Calculated properties

- V5Pb (space group Cmmm): HSE (remark: without LO-TO splitting) highest optical phonon frequency at Γ 326 cm⁻¹
- discandium carbide (space group R-3m): GGA-PBEsol formation energy -0.50 eV/atom
- uzonite (tetraarsenic pentasulfide), external pressure of 1 GPa: r2SCAN+D3(BJ) first-shell As bond distance (max.) 2.527 Å, volumetric change -5.584 %
- LiGeNO (space group R3m): GGA-PBEsol elastic stiffness constant C33 150.8 GPa, elastic stiffness constant C44 34.66 GPa, Poisson's ratio from the Hill-averaged bulk and shear moduli 0.258, polycrystalline longitudinal elastic wave velocity v_l 6.635 km/s, transverse wave speed c_T in a polycrystalline solid 3.792 km/s, Debye temperature from elastic constants 568.8 K
- Cd2Zn3Se3Te2 (space group R3m), biaxially strained by +0.5% in the (11-20) plane: r²SCAN lattice parameter along the a axis 4.264 Å, lattice parameter c 52.84 Å, density 5.492 g/cm3, average nearest-neighbour interatomic distance 2.559 Å, min. Te–1NN distance 2.626 Å, first-shell Te bond distance (max.) 2.807 Å
- AgAl3As2Te2 (space group P-4m2), (100) biaxial strain, ε_∥ = +1.6%, ε_⊥ = 0: r²SCAN (remark: without LO-TO splitting) highest optical phonon frequency at Γ 367 cm⁻¹
- La2Al3Ge (space group P-6m2), lattice fixed to that of Sr2Al3Ge: r²SCAN DOS near E_F (about ±0.2 eV) 0.454 states/eV per atom, free-carrier plasma energy averaged over all directions 3.458 eV, in-plane Drude plasma frequency 3.691 eV, c-axis Drude plasma frequency 2.935 eV, direction-averaged ρλ 22.55 10⁻¹⁶ Ω m², bulk resistivity × MFP, basal plane 19.86 10⁻¹⁶ Ω m²
- NbAgIn2 (space group P4/mmm): GGA-PBEsol formation energy -0.01 eV/atom
- Sr2Al2O5 (space group C2/m): GGA-PBEsol polycrystalline shear modulus in the Voigt-Reuss-Hill approximation 67.25 GPa, Hill Young's modulus E_H 169.0 GPa, Poisson's ratio from the Hill-averaged bulk and shear moduli 0.256, polycrystalline longitudinal elastic wave velocity v_l 6.745 km/s, transverse wave speed c_T in a polycrystalline solid 3.862 km/s
- Hg2Cd2Se3Te (space group Pm), -0.75% biaxial strain in the (100) plane: GGA-PBEsol (remark: without LO-TO splitting) highest optical phonon frequency at Γ 189 cm⁻¹
- TiTeSe2S2 (space group P-1), +3.6% biaxial strain in the (100) plane: optPBE-vdW elastic strain energy 11.79 meV/atom, mean in-plane stress (negative in compression) 2.043 GPa
- HfVPd2Si4 (space group P4/mmm): PET-MAD-S 1.6 (machine-learned potential) lowest optical phonon frequency at Γ (imaginary shown as negative) 47.56 cm⁻¹